formula, symmetry, case, method, remark, result
Sb2S3 (antimony trisulfide), #166, valence-band holes, r2SCAN + SOC, "The undoped crystal's own electrons and holes change the coefficient by 10 μV/K or more up to 10¹⁸ per cm³ at 600 K and up to 10¹⁹ at 900 K, and the second set's often at heavier doping and lower temperature too. Those values hang on the gap, and on giving electrons and holes the same relaxation time. r2SCAN usually makes a gap too narrow. HSE06 gives these bands a gap of 0.70 eV", "Seebeck coefficient (1e+18 cm⁻³ doping, 300 K) 518 μV/K; Seebeck coefficient (1e+19 cm⁻³ doping, 300 K) 331 μV/K; Seebeck coefficient (1e+20 cm⁻³ doping, 300 K) 182 μV/K; Seebeck coefficient (1e+21 cm⁻³ doping, 300 K) 71 μV/K"
Ba2RuF8, C2/m, -, HSE06, -, ε_inf 2.28; n 1.51; double refraction 0.055; sub-bandgap reflectance 0.041; electronic dipole polarizability 14.1 Å³ per formula unit